Calculated properties

MgAl2S4 (No. 82), temperature: 300; Boltzmann equation in the hybrid HSE06; average lattice thermal conductivity at room temperature (HSE06): 13.0 W/m-K; lattice contribution to the thermal conductivity at room temperature, minimized over direction (Boltzmann equation, HSE06 hybrid functional): 11.73 W/m-K; κph anisotropy ratio (max/min, 300 K, HSE06-BTE): 1.32; average phonon broadening relative to mode frequency at room temperature from the BTE with the HSE06 hybrid functional: 0.75 %; proportion of lattice thermal conductivity due to interband phonon tunnelling at room temperature (Boltzmann transport, HSE06): 0.67 %
monoclinic WO2 (P21/c), temperature: 300; Boltzmann equation in the hybrid HSE06; average lattice thermal conductivity at room temperature (HSE06): 27.9 W/m-K; lattice contribution to the thermal conductivity at room temperature, minimized over direction (Boltzmann equation, HSE06 hybrid functional): 24.78 W/m-K; κph anisotropy ratio (max/min, 300 K, HSE06-BTE): 1.20; average phonon broadening relative to mode frequency at room temperature from the BTE with the HSE06 hybrid functional: 0.77 %; proportion of lattice thermal conductivity due to interband phonon tunnelling at room temperature (Boltzmann transport, HSE06): 0.72 %
GeB2Te (I-42d), temperature: 300; Boltzmann equation in the hybrid HSE06; average lattice thermal conductivity at room temperature (HSE06): 88.7 W/m-K; lattice contribution to the thermal conductivity at room temperature, minimized over direction (Boltzmann equation, HSE06 hybrid functional): 88.43 W/m-K; κph anisotropy ratio (max/min, 300 K, HSE06-BTE): 1.01; average phonon broadening relative to mode frequency at room temperature from the BTE with the HSE06 hybrid functional: 0.07 %; proportion of lattice thermal conductivity due to interband phonon tunnelling at room temperature (Boltzmann transport, HSE06): 0.21 %
FeCrF6 (P312), temperature: 300; Boltzmann equation in the hybrid HSE06 (remark: without scattering by spins); average lattice thermal conductivity at room temperature (HSE06): 12.4 W/m-K; lattice contribution to the thermal conductivity at room temperature, minimized over direction (Boltzmann equation, HSE06 hybrid functional): 10.34 W/m-K; κph anisotropy ratio (max/min, 300 K, HSE06-BTE): 1.60